Simulation summary

DD-PBE0 on HSE06 geometries gives the point defect As_Si in beta-Si3N4 (space group P63/m) (charge -2, spin 1/2, about C1 symmetry, nucleus: As with 2 N at 1.88 to 1.91 Å, part of the defect and with the most spin) (remark: this charge is never the stable one) a net unpaired spin inside the atomic Voronoi polyhedron of 0.566 electrons.

DD-PBE0 on HSE06 geometries predicts that interstitial F next to interstitial O in diamond cubic Si (space group Fd-3m) (charge 0, spin 1/2, about Cs symmetry, nucleus: Si with 3 Si at 2.31 to 2.33 Å and 1 F at 2.40 Å, with the most spin) (remark: this charge is never the stable one) has a net unpaired spin inside the atomic Voronoi polyhedron of 0.334 electrons.

PBEsol on HSE06 geometries gives a nearest-neighbor V_O–Si_Hf pair in monoclinic HfO2 (space group P21/c) (charge +1, spin 1/2, on the O site with 3 Hf at a mean 2.08 Å, about C1 symmetry, nucleus: Hf with 6 O at 2.02 to 2.24 Å, with the most spin) (remark: this charge is never the stable one) a net unpaired spin inside the atomic Voronoi polyhedron of 0.302 electrons.

r2SCAN on HSE06 geometries predicts that a nearest-neighbor V_Si–As_Si pair in 4H-SiC (4H polytype, charge -2, spin 1/2, on the quasi-cubic site of Si and the quasi-cubic site of Si, about C1 symmetry, nucleus: Si with 4 C at 1.83 to 1.90 Å, 1.83 Å from the atom with the most spin) has a net unpaired spin inside the atomic Voronoi polyhedron of 0.003 electrons.

r2SCAN on HSE06 geometries gives a nearest-neighbor V_O–Sn_Si pair in alpha-quartz SiO2 (space group P3221) (charge -1, spin 1/2, about C1 symmetry, nucleus: Si with 3 O at 1.63 to 1.64 Å, 2.7 Å from the atom with the most spin) a net unpaired spin inside the atomic Voronoi polyhedron of 0.317 electrons.